Computed values

compound & space group & system & method & result \\
\hline
rhombohedral ordered MgIn1.5Al0.5O4 & R-3m & - & PET-OMAD-S (machine-learned potential) & minimum optical phonon frequency ω_min at the Γ point (imaginary modes negative) 84.52 cm-1; directionally averaged lattice thermal conductivity κ_L at 300 K 15.90 W m-1 K-1; phonon thermal conductivity κ_ph in the plane normal to c at 300 K 15.51 W m-1 K-1; κ_L along the c axis at 300 K 16.68 W m-1 K-1; mean κ_lat of the monoisotopic crystal at T = 300 K 15.97 W m-1 K-1 \\
tetragonal TaW2N3 & P4/mmm & - & DFT-PBEsol & minimum optical phonon frequency ω_min at the Γ point (imaginary modes negative) 126.9 cm-1 \\
trigonal CsRb2Br3 & P-3m1 & on the lattice of CsRb2Cl3 & DFT-r2SCAN & minimum optical phonon frequency ω_min at the Γ point (imaginary modes negative) 56.44 cm-1 \\
tetragonal LaPtIrGe2 & I-4m2 & - & DFT-PBEsol & minimum optical phonon frequency ω_min at the Γ point (imaginary modes negative) 89.27 cm-1; basal-plane ρ_e-ph at 300 K 52.05 μΩ-cm; phonon-limited electrical resistivity ρ_c at 300 K 28.66 μΩ-cm; electron-phonon coupling parameter 0.460; conduction-electron mean free path at 300 K 4.754 nm \\
tetragonal Ca2ScTaO6 & I4/m & - & DFT-PBEsol & minimum optical phonon frequency ω_min at the Γ point (imaginary modes negative) -151.2 cm-1; average electronic part of the relative permittivity 4.765; mean long-wavelength refractive index 2.183; refractive index difference n_e − n_o 0.036 \\
tetragonal titanium monotelluride & I41md & - & SOGGA11 & minimum optical phonon frequency ω_min at the Γ point (imaginary modes negative) 108.3 cm-1 \\
tetragonal FePdCu2 & P4mm & -1% uniaxial strain along [100] & DFT-PBEsol & minimum optical phonon frequency ω_min at the Γ point (imaginary modes negative) 121.3 cm-1 \\
tetragonal ZrAlSe & P4/nmm & - & MACE-MPA-0 (machine-learned potential) & minimum optical phonon frequency ω_min at the Γ point (imaginary modes negative) 87.30 cm-1 \\
2H-YCuO2 & - & at 5 GPa & DFT-r2SCAN & minimum optical phonon frequency ω_min at the Γ point (imaginary modes negative) 28.74 cm-1; directionally averaged lattice thermal conductivity κ_L at 300 K 13.11 W m-1 K-1; phonon thermal conductivity κ_ph in the plane normal to c at 300 K 13.63 W m-1 K-1; κ_L along the c axis at 300 K 12.08 W m-1 K-1; mean κ_lat of the monoisotopic crystal at T = 300 K 13.22 W m-1 K-1 \\
monoclinic SrIn2I4 & C2/m & -2.4% biaxial strain in the (010) plane & r2SCAN+rVV10 & minimum optical phonon frequency ω_min at the Γ point (imaginary modes negative) 24.83 cm-1 \\
tetragonal Pb2TiNbO6 & P4/mmm & -1% biaxial strain in the (001) plane & HISS & minimum optical phonon frequency ω_min at the Γ point (imaginary modes negative) -41.23 cm-1 \\
monoclinic GeIBr2 & C2/m & - & r2SCAN+D3(BJ) & minimum optical phonon frequency ω_min at the Γ point (imaginary modes negative) 19.18 cm-1 \\